Calculated properties

The (130) surface plane of YPdCu in #63 was studied in r²SCAN, where its surface energy equals 1.13 J/m².
Within LDA, the (11-20) surface of Ca2Al7 in R-3m is found to have a surface energy of 1.03 J/m².
The (301) surface of In4PbBi3 in I4/mcm was studied in r2SCAN+rVV10, where its surface energy equals 0.49 J/m².
The (101) surface plane of ScTiN<sub>2</sub> in #12 was studied in r²SCAN, where its surface energy equals 1.45 J/m².
The (001) surface plane of ordered Hg<sub>0.75</sub>Cd<sub>0.25</sub>Te in #121 was studied in r2SCAN+rVV10, where its surface energy equals 0.23 J/m².
Within r2SCAN+rVV10, the (301) surface plane of Ta<sub>2</sub>CrB<sub>2</sub> in #127 (spin polarization neglected) is found to have a surface energy of 4.24 J/m².
Within RPBE, the (10-11) surface of Cu3Pd13S7 in R3m is found to have a surface energy of 0.67 J/m².
The (210) surface plane of cubic perovskite ScRh<sub>3</sub>B was studied in r2SCAN+rVV10, where its surface energy equals 2.72 J/m².
The (01-1) surface plane of IrP<sub>3</sub>O<sub>9</sub> in #2 was studied in r²SCAN, where its surface energy equals 1.04 J/m².
Within r²SCAN, the (100) surface of In2GeTe4 in I-4 is found to have a surface energy of 0.19 J/m².
Within r2SCAN+rVV10, the (111) surface plane of Bi<sub>2</sub>Ir<sub>2</sub>O<sub>7</sub> pyrochlore is found to have a surface energy of 1.39 J/m².
Within r²SCAN, the (210) surface plane of NiZnBi in #216 (spin polarization neglected) is found to have a surface energy of 0.92 J/m².
Within r²SCAN, the (110) surface plane of ordered W<sub>0.5</sub>Mo<sub>0.5</sub>Si<sub>2</sub> in #123 is found to have a surface energy of 2.37 J/m².
Within r²SCAN, the (041) surface plane of Fe<sub>2</sub>Rh<sub>5</sub>Si in #55 is found to have a surface energy of 2.21 J/m².
The (010) surface plane of NiOsSb<sub>4</sub> in #10 was studied in r2SCAN+rVV10, where its surface energy equals 0.96 J/m².
The (213) surface plane of Ag<sub>2</sub>AlBO<sub>4</sub> in #82 was studied in r²SCAN, where its surface energy equals 0.73 J/m².